Calculations on Mg on the Ge site in alpha-quartz germanium dioxide (space group P3_121, No. 152) (charge +2, spin 2, about C1 symmetry, nucleus: Ge with 4 O at 1.74 to 1.80 Å, 1.8 Å from the atom with the most spin) with PBEsol on HSE06 geometries (remark: a lower, rearranged state exists; the ground state is unsure; another electronic state than HSE06's) yield a ⁷³Ge NQCC (eQV_zz/h) of -14.1 MHz and a net unpaired spin inside the atomic Voronoi polyhedron of -0.010 electrons.